DFT results

crystal & space group & functional & remark & E$_f$ [eV atom⁻¹] \\
\hline
AgCaTe$_2$ & No. 123 & TPSS & - & -0.75 \\
CFN & No. 44 & LDA & doubtful & -0.10 \\
Ni2CuAl5 & Imm2 & r²SCAN+rVV10 & - & -0.26 \\
Mg$_2$GeO$_4$ & No. 36 & SevenNet-0 (machine-learned potential) & - & -2.27 \\